Simulation summary

[PET-MAD (a learned potential)] oxygen on Ru(0001), after 100 L of O2 at 300 K: adsorption energy of the last-adsorbed oxygen atoms = -2.10 eV, E_ads,avg(O) = -3.04 eV
[the mean of r2SCAN and BEEF-vdW] O_ads on Ru(0001) covered with one monolayer of Pt and then dosed with 30 L of O2 at 400 K: adsorption energy of the last-adsorbed oxygen atoms = -0.368 eV, E_ads,avg(O) = -0.309 eV
[the mean of r2SCAN and BEEF-vdW] oxygen on W(110), after 10 L of O2 at 250 K: adsorption energy of the last-adsorbed oxygen atoms = -3.76 eV, E_ads,avg(O) = -3.92 eV
[the mean of r2SCAN and BEEF-vdW] O_ads on Ir(111) covered with one monolayer of Pt and then dosed with 300 L of O2 at 250 K: adsorption energy of the last-adsorbed oxygen atoms = -0.636 eV, E_ads,avg(O) = -0.567 eV
[PET-MAD (a learned potential)] O/V(110) (3 L O2 at 250 K): adsorption energy of the last-adsorbed oxygen atoms = -5.33 eV, E_ads,avg(O) = -6.00 eV
[PET-MAD (a learned potential)] O_ads on Au(111) covered with one monolayer of Pd and then dosed with 300 L of O2 at 300 K: adsorption energy of the last-adsorbed oxygen atoms = -1.42 eV, E_ads,avg(O) = -1.95 eV